Relaxed structures from a DFT study of these cases:
- tricarbonyl(trimethylenemethane)ruthenium adsorbed on a full inhibitor layer of phenylphosphonic acid (bound by PhPO3H2 + OH* → PC6H6O3* + H2O; 3.4 per nm²) on amorphous SiO2 with 4.1 OH per nm²
- the reaction [C6H6O3P]* + Ru(tmm)(CO)3 → [C6H6O3P]Ru(tmm)(CO)2* + CO (Ru(tmm)(CO)3 = tricarbonyl(trimethylenemethane)ruthenium) at a full inhibitor layer of phenylphosphonic acid (bound by PhPO3H2 + OH* → PC6H6O3* + H2O; 3.4 per nm²) on amorphous SiO2 with 4.1 OH per nm²
- the reaction O-H* + Ru(tmm)(CO)3 → O-Ru(CO)3(tmm·H)* (Ru(tmm)(CO)3 = tricarbonyl(trimethylenemethane)ruthenium) at a full inhibitor layer of phenylphosphonic acid (bound by PhPO3H2 + OH* → PC6H6O3* + H2O; 3.4 per nm²) on amorphous SiO2 with 4.1 OH per nm²
- the reaction Ru(tmm)(CO)3 → Ru(tmm)(CO)2* + CO (Ru(tmm)(CO)3 = tricarbonyl(trimethylenemethane)ruthenium) at a full inhibitor layer of phenylphosphonic acid (bound by PhPO3H2 + OH* → PC6H6O3* + H2O; 3.4 per nm²) on amorphous SiO2 with 4.1 OH per nm²
- tricarbonyl(trimethylenemethane)ruthenium adsorbed on a full inhibitor layer of phenylphosphonic acid (bound by PhPO3H2 + OH* → PC6H6O3* + H2O; 3.4 per nm²), less one molecule per cell, on amorphous SiO2 with 4.1 OH per nm²
- the reaction O-H* + Ru(tmm)(CO)3 → O-Ru(CO)3(tmm·H)* (Ru(tmm)(CO)3 = tricarbonyl(trimethylenemethane)ruthenium) at a full inhibitor layer of phenylphosphonic acid (bound by PhPO3H2 + OH* → PC6H6O3* + H2O; 3.4 per nm²), less one molecule per cell, on amorphous SiO2 with 4.1 OH per nm²
- the reaction [C6H6O3P]* + Ru(tmm)(CO)3 → [C6H6O3P]Ru(tmm)(CO)2* + CO (Ru(tmm)(CO)3 = tricarbonyl(trimethylenemethane)ruthenium) at a full inhibitor layer of phenylphosphonic acid (bound by PhPO3H2 + OH* → PC6H6O3* + H2O; 3.4 per nm²), less one molecule per cell, on amorphous SiO2 with 4.1 OH per nm²
- the reaction Ru(tmm)(CO)3 → Ru(tmm)(CO)2* + CO (Ru(tmm)(CO)3 = tricarbonyl(trimethylenemethane)ruthenium) at a full inhibitor layer of phenylphosphonic acid (bound by PhPO3H2 + OH* → PC6H6O3* + H2O; 3.4 per nm²), less one molecule per cell, on amorphous SiO2 with 4.1 OH per nm²

They can include metastable forms and reference structures, such as a clean host or a free molecule. Learned potentials proposed many of the starting structures, and made any amorphous part.

A slab (C37H43O73P5RuSi29), relaxed in r2SCAN+rVV10 with the first 34 atoms held:
188
Lattice="12.0481 0 0 -0.1842 12.0409 0 0 0 32.5" pbc="T T F"
H 6.495 8.504 6
H 1.397 2.37 6.221
H 5.891 4.253 6.189
H 11.44 11.547 6.236
O 0.269 11.591 6.618
O 0.771 2.226 6.933
O 8.161 3.645 7.092
H 10.633 4.226 7.212
Si 6.606 3.958 7.436
Si 6.571 8.685 7.449
Si 0.771 0.764 7.654
O 7.192 10.182 7.744
H 2.94 4.14 7.884
Si 9.444 3.98 8.027
O 5.941 2.668 8.148
O 7.549 7.546 8.092
O 5.076 8.57 8.086
O 2.237 0.405 8.21
O 6.488 5.182 8.481
O 9.145 0.083 8.704
O 11.695 0.874 8.784
O 9.067 5.368 8.81
O 3.884 10.753 8.875
O 9.703 2.679 8.951
Si 7.654 6.183 8.968
Si 7.948 10.878 9.001
Si 3.326 0.06 9.347
Si 10.2 1.178 9.301
Si 4.285 9.267 9.312
O 8.806 9.659 9.647
O 2.968 8.441 9.835
O 6.863 11.426 10.101
O 5.329 9.28 10.562
O 2.308 11.819 10.685
Si 2.999 4.304 9.328
O 3.019 5.896 9.486
O 4.474 1.159 9.663
Si 5.353 2.518 9.658
O 4.357 3.734 9.995
O 1.766 3.61 10.119
O 7.332 6.445 10.526
Si 2.851 7.032 10.592
O 6.529 2.646 10.777
O 10.343 1.099 10.905
Si 9.18 9.478 11.221
O 1.407 6.81 11.3
O 10.646 10.064 11.471
Si 1.284 3.336 11.644
O 11.718 3.284 11.568
O 4.129 7.051 11.607
O 9.032 7.961 11.742
Si 7.1 11.489 11.717
O 9.048 3.17 11.76
Si 10.455 2.354 11.938
Si 4.995 8.403 11.926
O 7.93 0.878 12.039
Si 7.607 2.455 11.969
Si 7.695 7.065 11.97
Si 1.98 0.322 12.106
O 8.15 10.348 12.107
O 1.962 1.95 12.175
O 0.29 11.874 12.315
O 6.439 7.961 12.493
O 1.715 4.585 12.605
Si 1.197 6.12 12.762
Si 11.424 10.634 12.759
O 5.885 11.334 12.79
O 4.043 9.308 12.866
H 4.034 3.129 13.087
O 7.987 5.912 13.052
O 0.312 9.388 13.183
O 2.726 11.664 13.23
O 10.753 1.789 13.419
O 11.752 6.082 13.403
O 7.071 2.836 13.454
H 5.39 5.113 13.621
O 1.942 7.196 13.739
Si 3.35 10.327 13.908
O 10.415 11.237 13.901
C 4.055 3.506 14.102
Si 1.139 8.524 14.274
C 4.815 4.624 14.4
Si 5.851 11.424 14.427
Si 10.258 0.683 14.481
O 9.282 4.123 14.512
Si 8.596 5.586 14.516
O 8.706 1.044 14.752
Si 7.365 1.957 14.787
O 2.271 9.529 14.799
O 6.152 0.897 14.923
H 2.769 1.966 14.882
Si 11.318 6.576 14.906
O 9.729 6.683 14.91
O 4.45 10.853 14.954
C 3.347 2.855 15.108
O 7 10.508 15.095
O 5.876 7.53 15.276
O 0.005 7.973 15.288
H 6.71 8.061 15.331
H 9.732 3.907 15.364
C 4.881 5.084 15.716
O 7.466 5.66 15.669
O 11.052 0.887 15.887
O 11.873 5.527 16.031
O 8.209 8.616 16.097
O 7.275 2.844 16.152
P 6.099 6.269 16.212
C 3.387 3.334 16.41
P 7.764 9.99 16.385
O 8.929 11.013 16.6
C 4.149 4.452 16.716
H 2.136 11.552 16.706
O 10.346 3.782 16.925
H 8.594 11.896 16.926
H 5.062 9.046 17.07
P 11.854 0.795 17.23
O 0.933 1.758 17.235
H 2.858 2.814 17.191
C 1.496 10.842 17.218
P 11.413 4.767 17.334
H 9.068 6.491 17.337
H 2.975 9.309 17.263
H 5.495 0.453 17.523
C 0.186 11.187 17.536
H 0.782 3.148 17.646
C 1.978 9.588 17.565
O 8.414 1.233 17.694
P 7.556 2.476 17.666
H 4.216 4.815 17.734
O 6.136 6.511 17.659
H 9.134 3.848 17.832
O 0.631 4.135 17.93
C 5.489 9.529 17.939
C 6.746 10.129 17.852
H 9.828 1.24 18.132
C 11.425 10.279 18.226
C 5.229 1.167 18.293
O 8.242 3.699 18.303
C 9.537 6.521 18.311
C 1.181 8.697 18.266
O 10.809 1.068 18.384
C 6.04 2.277 18.543
H 1.57 7.723 18.548
H 10.416 10.547 18.495
C 10.752 5.872 18.56
C -0.12 9.049 18.601
H 3.453 0.111 18.861
H 8.276 11.168 18.946
C 4.079 0.976 19.041
C 7.303 10.705 19
H 7.933 7.665 19.123
C 4.808 9.523 19.149
H 11.304 8.374 19.163
H 3.839 9.051 19.224
C 8.89 7.204 19.33
C 5.688 3.204 19.528
H 6.315 4.07 19.697
C 11.323 5.93 19.835
C 3.736 1.89 20.03
H 0.211 5.428 20.029
O 4.275 6.42 20.224
C 6.613 10.705 20.203
C 4.531 3.005 20.267
C 5.361 10.113 20.277
C 5.342 6.584 20.549
Ru 11.44 1.005 20.646
H 8.604 1.362 20.619
H 2.845 1.735 20.621
C 9.452 7.244 20.602
H 9.235 10.994 20.644
C 0.746 11.971 20.572
O 1.64 11.251 20.689
C 0.322 2.632 20.77
C 10.67 6.617 20.85
H 4.244 3.718 21.029
O 0.96 3.536 21.102
H 7.052 11.172 21.077
H 4.81 10.113 21.21
C 9.375 1.587 21.349
C 9.987 11.322 21.346
H 8.935 7.762 21.401
H 9.313 2.558 21.824
H 11.114 6.655 21.838
H 10.566 10.534 21.812
C 10.005 0.512 22.044
C 11.192 0.901 22.77
H 11.771 0.128 23.26
H 11.204 1.868 23.26

A slab (C36H43O72P5RuSi29), relaxed in r2SCAN+rVV10 with the first 34 atoms held:
186
Lattice="12.0481 0 0 -0.1842 12.0409 0 0 0 32.5" pbc="T T F"
H 6.495 8.504 6
H 1.397 2.37 6.221
H 5.891 4.253 6.189
H 11.44 11.547 6.236
O 0.269 11.591 6.618
O 0.771 2.226 6.933
O 8.161 3.645 7.092
H 10.633 4.226 7.212
Si 6.606 3.958 7.436
Si 6.571 8.685 7.449
Si 0.771 0.764 7.654
O 7.192 10.182 7.744
H 2.94 4.14 7.884
Si 9.444 3.98 8.027
O 5.941 2.668 8.148
O 7.549 7.546 8.092
O 5.076 8.57 8.086
O 2.237 0.405 8.21
O 6.488 5.182 8.481
O 9.145 0.083 8.704
O 11.695 0.874 8.784
O 9.067 5.368 8.81
O 3.884 10.753 8.875
O 9.703 2.679 8.951
Si 7.654 6.183 8.968
Si 7.948 10.878 9.001
Si 3.326 0.06 9.347
Si 10.2 1.178 9.301
Si 4.285 9.267 9.312
O 8.806 9.659 9.647
O 2.968 8.441 9.835
O 6.863 11.426 10.101
O 5.329 9.28 10.562
O 2.308 11.819 10.685
Si 3 4.305 9.327
O 3.025 5.897 9.486
O 4.475 1.159 9.664
Si 5.353 2.517 9.658
O 4.357 3.733 9.995
O 1.766 3.615 10.119
O 7.331 6.446 10.525
Si 2.855 7.033 10.591
O 6.527 2.648 10.78
O 10.342 1.097 10.904
Si 9.181 9.478 11.221
O 1.41 6.811 11.297
O 10.647 10.061 11.472
Si 1.282 3.337 11.642
O 11.718 3.283 11.565
O 4.129 7.054 11.609
O 9.049 3.172 11.75
O 9.033 7.961 11.74
Si 7.1 11.49 11.719
Si 10.454 2.355 11.934
Si 4.997 8.405 11.93
O 7.931 0.879 12.036
Si 7.609 2.456 11.966
Si 7.698 7.063 11.968
Si 1.979 0.322 12.105
O 8.151 10.349 12.108
O 1.961 1.949 12.169
O 0.286 11.879 12.311
O 6.441 7.958 12.494
O 1.709 4.586 12.605
Si 1.197 6.123 12.758
Si 11.429 10.634 12.758
O 5.891 11.336 12.8
O 4.048 9.309 12.874
H 4.079 3.138 12.974
O 8 5.903 13.04
O 0.328 9.395 13.175
O 2.72 11.66 13.231
O 10.748 1.786 13.412
O 11.748 6.096 13.39
O 7.087 2.838 13.456
H 5.436 5.108 13.55
O 1.942 7.195 13.739
Si 3.349 10.328 13.917
O 10.422 11.233 13.904
C 4.085 3.504 13.993
C 4.845 4.616 14.314
Si 1.143 8.527 14.273
Si 5.85 11.431 14.437
Si 10.256 0.681 14.475
O 9.332 4.119 14.486
Si 8.619 5.57 14.497
O 8.702 1.03 14.747
H 2.792 1.955 14.739
Si 7.37 1.955 14.789
O 2.273 9.528 14.811
O 6.148 0.907 14.93
Si 11.32 6.585 14.895
O 9.731 6.683 14.905
C 3.362 2.844 14.982
O 4.448 10.86 14.961
O 6.995 10.521 15.119
H 9.773 3.906 15.342
O 5.931 7.506 15.282
O 0 7.985 15.279
H 6.77 8.03 15.369
C 4.891 5.062 15.635
O 7.49 5.611 15.65
O 11.042 0.902 15.88
O 11.891 5.538 16.014
O 7.3 2.853 16.146
O 8.232 8.63 16.083
P 6.118 6.215 16.183
C 3.376 3.313 16.288
P 7.771 9.994 16.395
C 4.133 4.426 16.614
O 8.925 11.026 16.623
H 2.221 11.793 16.775
O 10.37 3.806 16.932
H 8.585 11.909 16.943
H 2.831 2.788 17.054
H 5.2 8.807 17.12
P 11.856 0.834 17.217
O 0.902 1.834 17.219
C 1.616 11.022 17.238
P 11.437 4.798 17.33
H 9.086 6.532 17.34
H 3.211 9.62 17.337
C 0.27 11.259 17.503
H 0.793 3.183 17.65
H 4.18 4.784 17.634
O 6.137 6.408 17.638
C 2.178 9.803 17.582
H 5.6 0.396 17.725
O 8.403 1.246 17.712
P 7.567 2.505 17.668
H 9.164 3.866 17.815
O 0.655 4.179 17.935
C 6.768 10.068 17.876
C 5.592 9.325 17.984
H 9.827 1.242 18.132
C 11.547 10.28 18.135
C 1.415 8.833 18.213
O 8.269 3.724 18.29
C 9.58 6.587 18.3
O 10.805 1.051 18.377
C 5.277 1.187 18.391
H 10.51 10.468 18.368
C 6.041 2.347 18.537
C 10.788 5.923 18.543
H 1.857 7.879 18.482
C 0.077 9.079 18.496
H 3.52 0.136 19.022
H 11.53 8.34 19.006
C 7.281 10.693 19.019
H 8.192 11.267 18.954
C 4.105 1.041 19.116
H 8.027 7.802 19.113
C 4.951 9.21 19.21
C 8.977 7.322 19.311
H 4.057 8.607 19.292
C 5.623 3.37 19.392
H 6.206 4.279 19.472
C 11.388 6.007 19.803
C 3.691 2.055 19.972
H 0.268 5.488 19.991
C 4.441 3.218 20.104
C 6.622 10.598 20.235
C 5.455 9.851 20.333
H 2.778 1.939 20.541
H 9.31 10.847 20.523
Ru 11.402 0.963 20.641
H 8.553 1.185 20.564
C 9.575 7.399 20.565
C 0.76 12.007 20.581
O 1.678 11.324 20.718
C 0.193 2.632 20.825
H 4.103 4.008 20.763
C 10.779 6.744 20.809
H 7.024 11.104 21.105
O 0.774 3.563 21.187
C 9.297 1.416 21.319
H 4.939 9.767 21.281
C 10.028 11.195 21.251
H 9.098 7.969 21.354
H 10.641 10.425 21.704
H 9.177 2.364 21.828
H 11.249 6.805 21.783
C 9.966 0.349 21.988
C 11.117 0.771 22.753
H 11.725 0.01 23.229
H 11.071 1.719 23.277

A slab (C31H38O71P4RuSi29), relaxed in r2SCAN+rVV10 with the first 34 atoms held:
174
Lattice="12.0481 0 0 -0.1842 12.0409 0 0 0 30" pbc="T T F"
H 6.495 8.504 6
H 1.397 2.37 6.221
H 5.891 4.253 6.189
H 11.44 11.547 6.236
O 0.269 11.591 6.618
O 0.771 2.226 6.933
O 8.161 3.645 7.092
H 10.633 4.226 7.212
Si 6.606 3.958 7.436
Si 6.571 8.685 7.449
Si 0.771 0.764 7.654
O 7.192 10.182 7.744
H 2.94 4.14 7.884
Si 9.444 3.98 8.027
O 5.941 2.668 8.148
O 7.549 7.546 8.092
O 5.076 8.57 8.086
O 2.237 0.405 8.21
O 6.488 5.182 8.481
O 9.145 0.083 8.704
O 11.695 0.874 8.784
O 9.067 5.368 8.81
O 3.884 10.753 8.875
O 9.703 2.679 8.951
Si 7.654 6.183 8.968
Si 7.948 10.878 9.001
Si 3.326 0.06 9.346
Si 10.2 1.178 9.301
Si 4.285 9.267 9.312
O 8.806 9.659 9.647
O 2.968 8.441 9.835
O 6.863 11.426 10.101
O 5.329 9.28 10.562
O 2.308 11.819 10.685
Si 3.008 4.295 9.329
O 2.999 5.888 9.485
O 4.471 1.163 9.66
Si 5.362 2.514 9.669
O 4.377 3.743 9.992
O 1.789 3.579 10.123
O 7.323 6.452 10.521
Si 2.845 7.029 10.588
O 6.514 2.608 10.824
O 10.344 1.106 10.903
Si 9.187 9.483 11.218
O 1.4 6.813 11.3
O 11.711 3.294 11.535
O 10.651 10.06 11.491
Si 1.28 3.32 11.642
O 4.132 7.036 11.591
O 9.028 7.969 11.736
Si 7.093 11.49 11.707
O 9.02 3.171 11.786
Si 10.443 2.376 11.918
Si 4.974 8.401 11.921
Si 7.596 2.419 12.025
Si 7.681 7.086 11.955
Si 2 0.297 12.129
O 7.97 0.849 12.058
O 8.144 10.341 12.113
O 1.939 1.929 12.19
O 0.318 11.822 12.366
O 6.427 7.976 12.487
O 1.699 4.579 12.598
O 5.848 11.345 12.727
Si 1.182 6.115 12.757
O 3.986 9.284 12.84
Si 11.412 10.614 12.802
O 7.988 5.955 13.048
H 4.267 3.097 13.053
O 0.222 9.341 13.296
O 2.755 11.649 13.257
O 10.754 1.826 13.397
O 11.728 6.075 13.393
O 7.069 2.733 13.526
H 5.604 5.089 13.588
O 1.932 7.182 13.739
Si 3.358 10.294 13.938
O 10.365 11.253 13.898
C 4.159 3.571 14.022
C 4.907 4.698 14.32
Si 1.133 8.488 14.336
H 7.907 10.208 14.38
Si 5.931 11.29 14.38
Si 10.303 0.729 14.476
O 9.08 4.213 14.631
Si 8.515 5.713 14.556
H 2.732 2.138 14.741
O 2.254 9.52 14.834
O 8.776 1.053 14.87
Si 7.371 1.878 14.888
Si 11.313 6.507 14.917
O 9.724 6.749 14.948
O 7.073 10.238 14.862
O 4.535 10.728 14.937
O 6.241 0.731 14.964
C 3.293 3.037 14.969
O 5.599 7.809 15.22
H 6.18 8.588 15.333
O 0.054 7.856 15.37
H 9.461 4.009 15.53
C 4.79 5.298 15.575
O 7.352 6.05 15.63
O 11.255 0.934 15.787
O 11.814 5.348 15.959
P 5.927 6.552 16.12
O 7.2 2.779 16.239
C 3.139 3.657 16.201
C 3.88 4.791 16.501
H 2.453 3.261 16.936
H 2 0.63 16.979
O 10.001 3.997 16.992
P 11.212 0.392 17.287
P 11.321 4.649 17.291
C 1.597 11.649 17.274
H 3.658 11.082 17.374
C 0.272 11.226 17.43
H 3.792 5.263 17.471
C 2.635 10.768 17.525
O 9.695 11.689 17.485
H 9.004 0.203 17.638
O 5.919 6.782 17.57
H 9.366 6.757 17.641
O 0.37 3.68 17.717
O 7.749 0.88 17.817
P 7.27 2.29 17.776
C 0.003 9.918 17.824
O 6.071 9.925 17.782
H -0.039 2.67 17.94
C 2.365 9.467 17.936
H 11.026 9.592 17.937
H 8.943 3.648 17.962
H 3.186 8.783 18.122
C 1.052 9.043 18.08
O 11.457 1.536 18.217
H 5.162 0.415 18.267
H 0.836 8.026 18.381
O 8.123 3.364 18.488
C 10.057 6.79 18.478
C 5.685 2.472 18.555
C 11.123 5.886 18.557
C 4.844 1.366 18.679
C 5.999 9.632 18.887
H 5.974 4.553 19.036
C 5.322 3.694 19.128
H 4.421 7.09 19.347
C 3.639 1.485 19.357
H 9.04 8.42 19.424
H 2.991 0.627 19.465
C 9.866 7.721 19.488
H 6.81 6.724 19.636
H 0.738 5.192 19.725
C -0.073 5.907 19.664
C 4.119 3.802 19.812
C 3.276 2.703 19.921
H 3.848 4.749 20.263
C 4.357 7.46 20.363
H 2.338 2.784 20.457
C 10.723 7.747 20.584
C 11.769 6.837 20.675
C 6.725 7.09 20.651
Ru 5.796 9.137 20.725
H 3.368 7.635 20.772
C 4.496 10.454 21.199
H 7.589 6.981 21.294
C 5.433 7.159 21.258
H 10.568 8.479 21.369
C 7.355 10.032 21.37
H 0.38 6.851 21.535
O 3.682 11.178 21.551
O 8.323 10.507 21.758
C 5.39 7.844 22.513
H 4.428 8.029 22.976
H 6.232 7.75 23.187

A slab (C31H38O71P4RuSi29), relaxed in r2SCAN+rVV10 with the first 34 atoms held:
174
Lattice="12.0481 0 0 -0.1842 12.0409 0 0 0 30" pbc="T T F"
H 6.495 8.504 6
H 1.397 2.37 6.221
H 5.891 4.253 6.189
H 11.44 11.547 6.236
O 0.269 11.591 6.618
O 0.771 2.226 6.933
O 8.161 3.645 7.092
H 10.633 4.226 7.212
Si 6.606 3.958 7.436
Si 6.571 8.685 7.449
Si 0.771 0.764 7.654
O 7.192 10.182 7.744
H 2.94 4.14 7.884
Si 9.444 3.98 8.027
O 5.941 2.668 8.148
O 7.549 7.546 8.092
O 5.076 8.57 8.086
O 2.237 0.405 8.21
O 6.488 5.182 8.481
O 9.145 0.083 8.704
O 11.695 0.874 8.784
O 9.067 5.368 8.81
O 3.884 10.753 8.875
O 9.703 2.679 8.951
Si 7.654 6.183 8.968
Si 7.948 10.878 9.001
Si 3.326 0.06 9.346
Si 10.2 1.178 9.301
Si 4.285 9.267 9.312
O 8.806 9.659 9.647
O 2.968 8.441 9.835
O 6.863 11.426 10.101
O 5.329 9.28 10.562
O 2.308 11.819 10.685
Si 3.01 4.296 9.329
O 3.008 5.889 9.481
O 4.472 1.162 9.66
Si 5.364 2.512 9.671
O 4.377 3.742 9.994
O 1.789 3.586 10.125
O 7.319 6.454 10.52
Si 2.848 7.027 10.585
O 6.512 2.604 10.831
O 10.34 1.106 10.903
Si 9.185 9.479 11.218
O 1.402 6.809 11.293
O 11.708 3.296 11.531
O 10.648 10.06 11.488
Si 1.277 3.322 11.642
O 4.132 7.035 11.591
O 9.024 7.965 11.738
Si 7.096 11.486 11.707
O 9.015 3.169 11.793
Si 10.44 2.376 11.918
Si 4.971 8.402 11.92
Si 7.592 2.415 12.033
Si 7.674 7.085 11.956
Si 1.997 0.301 12.127
O 7.969 0.845 12.063
O 8.145 10.337 12.114
O 1.938 1.932 12.19
O 0.315 11.827 12.358
O 6.423 7.98 12.49
O 1.693 4.579 12.603
O 5.851 11.335 12.727
Si 1.177 6.117 12.751
O 3.979 9.285 12.834
Si 11.412 10.617 12.796
O 7.965 5.949 13.049
H 4.226 3.106 13.063
O 0.228 9.345 13.28
O 2.752 11.654 13.257
O 10.757 1.829 13.396
O 11.717 6.087 13.369
O 7.069 2.72 13.538
H 5.532 5.119 13.594
O 1.924 7.182 13.736
Si 3.35 10.295 13.933
O 10.372 11.254 13.899
C 4.151 3.549 14.049
C 4.882 4.687 14.346
Si 1.127 8.49 14.327
H 7.915 10.197 14.45
Si 5.932 11.273 14.376
Si 10.32 0.732 14.481
O 9.064 4.214 14.641
Si 8.5 5.713 14.555
H 2.789 2.06 14.785
O 2.247 9.523 14.827
O 8.794 1.051 14.882
Si 7.381 1.864 14.899
Si 11.298 6.517 14.894
O 9.71 6.756 14.923
O 7.051 10.2 14.876
O 4.533 10.719 14.931
O 6.262 0.706 14.972
C 3.339 2.965 15.017
O 5.554 7.766 15.211
H 6.16 8.532 15.253
O 0.036 7.865 15.353
H 9.459 4.013 15.535
C 4.807 5.247 15.623
O 7.351 6.064 15.642
O 11.292 0.941 15.774
O 11.801 5.352 15.927
P 5.918 6.537 16.139
O 7.192 2.753 16.258
C 3.232 3.542 16.274
C 3.96 4.686 16.576
H 2.591 3.111 17.031
O 10.023 3.977 16.982
H 2.073 0.77 17.064
P 11.303 0.414 17.283
P 11.316 4.684 17.277
C 1.706 11.765 17.288
C 0.397 11.285 17.407
H 3.782 11.269 17.354
H 9.283 6.73 17.535
C 2.773 10.906 17.482
O 9.812 11.666 17.506
H 9.123 0.174 17.646
H 3.898 5.131 17.558
O 5.919 6.805 17.584
O 0.394 3.762 17.739
C 0.174 9.948 17.73
O 7.864 0.865 17.796
P 7.327 2.253 17.786
C 2.55 9.574 17.811
H 11.21 9.578 17.821
H 0.024 2.756 17.94
H 3.395 8.907 17.937
C 1.253 9.098 17.94
H 8.964 3.651 17.959
O 11.528 1.57 18.197
H 1.074 8.059 18.185
C 9.973 6.826 18.366
H 5.486 0.216 18.479
O 8.145 3.363 18.486
C 11.065 5.959 18.492
C 5.773 2.328 18.643
H 5.954 8.837 18.833
C 5.086 1.139 18.881
H 5.856 4.447 19.031
C 5.316 3.524 19.203
O 2.997 6.596 19.193
H 8.911 8.477 19.221
C 9.754 7.804 19.325
C 11.912 6.06 19.597
C 3.937 1.141 19.659
H 0.695 5.374 19.696
H 3.404 0.217 19.846
H 6.634 6.744 19.845
C 5.927 9.295 19.815
H 5.805 10.37 19.867
C 4.171 3.517 19.987
C 3.605 7.193 19.962
C 3.479 2.332 20.211
H 3.822 4.439 20.433
C 10.611 7.914 20.415
C 11.683 7.04 20.555
H 2.587 2.331 20.826
C 6.599 7.21 20.822
C 6.606 8.638 20.89
Ru 4.611 8.169 21.246
H 10.438 8.682 21.16
H 0.296 7.122 21.409
C 3.314 9.552 21.505
O 2.549 10.392 21.645
H 6.998 6.646 21.656
C 6.375 9.196 22.186
H 6.259 10.268 22.28
C 4.142 7.087 22.751
H 6.765 8.678 23.054
O 3.892 6.434 23.658

A slab (C31H38O71P4RuSi29), relaxed in r2SCAN+rVV10 with the first 34 atoms held:
174
Lattice="12.0481 0 0 -0.1842 12.0409 0 0 0 30" pbc="T T F"
H 6.495 8.504 6
H 1.397 2.37 6.221
H 5.891 4.253 6.189
H 11.44 11.547 6.236
O 0.269 11.591 6.618
O 0.771 2.226 6.933
O 8.161 3.645 7.092
H 10.633 4.226 7.212
Si 6.606 3.958 7.436
Si 6.571 8.685 7.449
Si 0.771 0.764 7.654
O 7.192 10.182 7.744
H 2.94 4.14 7.884
Si 9.444 3.98 8.027
O 5.941 2.668 8.148
O 7.549 7.546 8.092
O 5.076 8.57 8.086
O 2.237 0.405 8.21
O 6.488 5.182 8.481
O 9.145 0.083 8.704
O 11.695 0.874 8.784
O 9.067 5.368 8.81
O 3.884 10.753 8.875
O 9.703 2.679 8.951
Si 7.654 6.183 8.968
Si 7.948 10.878 9.001
Si 3.326 0.06 9.346
Si 10.2 1.178 9.301
Si 4.285 9.267 9.312
O 8.806 9.659 9.647
O 2.968 8.441 9.835
O 6.863 11.426 10.101
O 5.329 9.28 10.562
O 2.308 11.819 10.685
Si 3.003 4.296 9.328
O 2.992 5.889 9.489
O 4.469 1.164 9.661
Si 5.358 2.516 9.666
O 4.371 3.744 9.991
O 1.784 3.576 10.118
O 7.324 6.448 10.524
Si 2.844 7.031 10.591
O 6.51 2.62 10.817
O 10.338 1.105 10.904
Si 9.203 9.481 11.213
O 1.399 6.817 11.306
O 11.709 3.295 11.535
O 10.675 10.043 11.482
Si 1.278 3.319 11.638
O 4.132 7.038 11.592
O 9.04 7.962 11.72
Si 7.108 11.473 11.715
O 9.016 3.173 11.776
Si 10.438 2.378 11.913
Si 4.977 8.402 11.921
Si 7.59 2.427 12.014
Si 7.689 7.094 11.952
Si 1.997 0.298 12.126
O 7.943 0.855 12.066
O 8.176 10.348 12.095
O 1.938 1.93 12.191
O 0.318 11.819 12.361
O 6.43 7.978 12.485
O 1.702 4.578 12.592
Si 1.189 6.114 12.761
O 3.986 9.282 12.842
Si 11.415 10.608 12.799
O 5.882 11.287 12.761
H 4.266 3.136 13.076
O 8 5.969 13.055
O 0.225 9.34 13.31
O 2.753 11.652 13.254
O 10.74 1.834 13.396
O 11.741 6.065 13.412
O 7.066 2.764 13.514
H 5.63 5.111 13.604
O 1.94 7.181 13.742
Si 3.358 10.298 13.933
O 10.377 11.258 13.891
C 4.155 3.623 14.038
C 4.917 4.742 14.332
Si 1.142 8.486 14.341
Si 5.932 11.316 14.407
Si 10.284 0.724 14.458
O 9.072 4.217 14.638
Si 8.526 5.726 14.56
H 2.69 2.227 14.752
O 2.262 9.521 14.838
O 6.212 0.777 14.95
O 8.757 1.056 14.861
Si 7.365 1.904 14.869
Si 11.33 6.502 14.935
O 7.121 10.338 14.941
O 4.524 10.749 14.936
C 3.266 3.117 14.979
O 9.743 6.742 14.969
O 5.641 7.859 15.217
H 6.234 8.629 15.321
O 0.077 7.847 15.387
H 9.445 4.02 15.539
C 4.795 5.359 15.578
O 7.365 6.071 15.637
H 7.59 10.626 15.732
O 11.22 0.936 15.786
O 11.824 5.34 15.985
P 5.95 6.599 16.119
O 7.211 2.789 16.237
C 3.108 3.753 16.203
C 3.867 4.878 16.499
H 1.934 0.639 16.935
H 2.406 3.377 16.932
O 9.966 4.048 17.019
P 11.149 0.38 17.274
P 11.311 4.65 17.311
H 3.609 11.113 17.343
C 1.543 11.664 17.258
C 0.223 11.232 17.435
O 9.631 11.656 17.433
H 3.776 5.361 17.463
C 2.59 10.795 17.515
H 8.945 0.179 17.611
O 5.941 6.835 17.57
O 0.327 3.638 17.727
H 9.41 6.788 17.703
O 7.676 0.818 17.756
P 7.253 2.252 17.754
O 6.306 9.94 17.812
C -0.031 9.931 17.86
H 11.938 2.651 17.95
H 8.95 3.593 17.977
C 2.336 9.501 17.955
H 10.997 9.598 17.988
H 3.165 8.828 18.143
C 1.028 9.069 18.123
O 11.338 1.519 18.224
H 5.106 0.42 18.265
H 0.823 8.057 18.445
C 5.671 2.469 18.529
O 8.15 3.257 18.509
C 10.107 6.798 18.536
C 11.159 5.878 18.591
C 4.808 1.382 18.665
C 6.169 9.648 18.912
H 6 4.551 18.985
C 5.332 3.705 19.086
C 3.605 1.533 19.339
H 4.448 7.18 19.326
H 2.94 0.688 19.457
H 9.119 8.424 19.52
H 6.816 6.711 19.631
C 9.936 7.713 19.564
H 0.773 5.139 19.733
C -0.027 5.869 19.69
C 4.131 3.845 19.768
C 3.267 2.763 19.891
H 3.878 4.803 20.208
C 4.392 7.542 20.346
H 2.331 2.869 20.427
C 11.837 6.783 20.719
C 6.738 7.067 20.65
C 10.801 7.708 20.654
H 3.409 7.761 20.749
Ru 5.901 9.152 20.74
C 5.445 7.186 21.247
C 4.658 10.528 21.206
H 7.591 6.913 21.3
C 7.49 9.966 21.418
H 10.661 8.426 21.454
O 3.878 11.294 21.545
H 0.455 6.773 21.574
O 8.476 10.391 21.819
C 5.419 7.859 22.509
H 4.462 8.082 22.963
H 6.248 7.719 23.191
